First-principles data

We ran transition-state theory on r²SCAN+rVV10 on MoO2Cl2 adsorbed on a full inhibitor layer of HCOOH (bound by HCOOH + OH* → CHO2* + H2O; 4.5 per nm²), less one molecule per cell, on OH-terminated amorphous Al$_{2}$O$_{3}$ (7.2 OH nm⁻²) (supercell area of 1.11 nm²) (remark: not checked against measurements; one patch of a glass that a learned potential made; the slab has a lower form; with estimated vibrations) and found that its Arrhenius parameter E$_{a}$ of molecular desorption at 400 °C is 0.76 eV, its log10(ν$_{des}$ / s⁻¹) for desorption of the intact molecule at 400 °C is 17.3, its log10 of the rate constant for non-dissociative desorption in s⁻¹ at 250 °C is 9.9, its log10 of the rate constant for non-dissociative desorption in s⁻¹ at 400 °C is 11.6 and its log10 of the rate constant for non-dissociative desorption in s⁻¹ at 550 °C is 12.6.
We ran transition-state theory on rev-vdW-DF2//r²SCAN+rVV10 on WCl5 adsorbed on a full inhibitor layer of acetic acid (bound by AcOH → C2H3O2* + ½ H2; 5.6 per nm²) on clean TiN(100) (supercell area of 1.78 nm²) (remark: not checked against measurements; each molecule is taken to wait as the bound ion; the adsorbed precursor is ionized, so this holds only at about one per cell; with estimated vibrations) and found that its Arrhenius parameter E$_{a}$ of molecular desorption at 400 °C is 0.95 eV, its log10 of the rate constant for non-dissociative desorption in s⁻¹ at 250 °C is 7.8, its log10 of the rate constant for non-dissociative desorption in s⁻¹ at 400 °C is 9.9 and its log10 of the rate constant for non-dissociative desorption in s⁻¹ at 550 °C is 11.2.
When bis(acetylacetonato)dioxomolybdenum adsorbed on β-Si$_{3}$N$_{4}$(0001) with 6.0 × 10¹⁴ cm⁻² OH and 6.0 × 10¹⁴ cm⁻² NH (supercell area of 1.50 nm²) is calculated with transition-state theory on ωB97M-V//r²SCAN+rVV10 (remark: not checked against measurements; the slab has a lower form), the Arrhenius parameter E$_{a}$ of molecular desorption at 250 °C is 1.29 eV, the log10 of the rate constant for non-dissociative desorption in s⁻¹ at 150 °C is 4.1, the log10 of the rate constant for non-dissociative desorption in s⁻¹ at 250 °C is 7.1, the log10 of the rate constant for non-dissociative desorption in s⁻¹ at 350 °C is 9.1 and the log10 of the rate constant for non-dissociative desorption in s⁻¹ at 450 °C is 10.5.
We ran transition-state theory on optB88-vdW//r²SCAN+rVV10 on bis(ethylcyclopentadienyl)ruthenium adsorbed on a full inhibitor layer of bis(dimethylamino)dimethylsilane (bound by SiMe2(NMe2)2 → SiC6H17N2* + ½ H2; 2.0 per nm²) on clean Mo(110) (supercell area of 1.54 nm²) (remark: not checked against measurements; with estimated vibrations) and found that its Arrhenius parameter E$_{a}$ of molecular desorption at 250 °C is 0.89 eV, its log10 of the rate constant for non-dissociative desorption in s⁻¹ at 150 °C is 7.6, its log10 of the rate constant for non-dissociative desorption in s⁻¹ at 250 °C is 9.7 and its log10 of the rate constant for non-dissociative desorption in s⁻¹ at 350 °C is 11.0.
We ran transition-state theory on optB88-vdW//r²SCAN+rVV10 on tetrakis(tert-butoxo)hafnium adsorbed on a full inhibitor layer of ethanol (bound by EtOH → C2H5O* + ½ H2; 4.7 per nm²), less one molecule per cell, on clean Cu(111) (supercell area of 1.48 nm²) (remark: not checked against measurements; with estimated vibrations) and found that its Arrhenius parameter E$_{a}$ of molecular desorption at 250 °C is 1.13 eV, its log10 of the rate constant for non-dissociative desorption in s⁻¹ at 150 °C is 7.3, its log10 of the rate constant for non-dissociative desorption in s⁻¹ at 250 °C is 9.9 and its log10 of the rate constant for non-dissociative desorption in s⁻¹ at 350 °C is 11.7.
When RuO4 adsorbed on a full inhibitor layer of isopropanol (bound by iPrOH → C3H7O* + ½ H2; 3.8 per nm²), less one molecule per cell, on clean Ru(0001) (supercell area of 1.57 nm²) is calculated with transition-state theory on rev-vdW-DF2//r²SCAN+rVV10 (remark: not checked against measurements; with estimated vibrations), the Arrhenius parameter E$_{a}$ of molecular desorption at 250 °C is 4.08 eV, the log10 of the rate constant for non-dissociative desorption in s⁻¹ at 150 °C is -30.9, the log10 of the rate constant for non-dissociative desorption in s⁻¹ at 250 °C is -21.5 and the log10 of the rate constant for non-dissociative desorption in s⁻¹ at 350 °C is -15.3.
We ran transition-state theory on HSE06-D3(BJ)//r²SCAN+rVV10 on tricarbonyl(trimethylenemethane)ruthenium adsorbed on a full inhibitor layer of 2,2,6,6-tetramethyl-3,5-heptanedione (enol) (bound by Hthd + OH* → C11H19O2* + H2O; 1.4 per nm²), less one molecule per cell, on amorphous SiO2 with 4.1 OH per nm² (1.45 nm² cell) (remark: not checked against measurements; one patch of a glass that a learned potential made; the slab has a lower form; with estimated vibrations) and found that its Arrhenius parameter E$_{a}$ of molecular desorption at 250 °C is 0.73 eV, its log10 of the rate constant for non-dissociative desorption in s⁻¹ at 150 °C is 8.8, its log10 of the rate constant for non-dissociative desorption in s⁻¹ at 250 °C is 10.5 and its log10 of the rate constant for non-dissociative desorption in s⁻¹ at 350 °C is 11.6.
We ran transition-state theory on HSE06-D3(BJ)//r²SCAN+rVV10 on (dimethylamino)trimethylsilane adsorbed on a-HfO$_{2}$ with 6.7 F/nm² (supercell area of 1.19 nm²) (remark: not checked against measurements; one patch of a glass that a learned potential made; the slab has a lower form) and found that its Arrhenius parameter E$_{a}$ of molecular desorption at 250 °C is 1.52 eV, its log10 of the rate constant for non-dissociative desorption in s⁻¹ at 150 °C is 1.2, its log10 of the rate constant for non-dissociative desorption in s⁻¹ at 250 °C is 4.7, its log10 of the rate constant for non-dissociative desorption in s⁻¹ at 350 °C is 7.1 and its log10 of the rate constant for non-dissociative desorption in s⁻¹ at 450 °C is 8.7.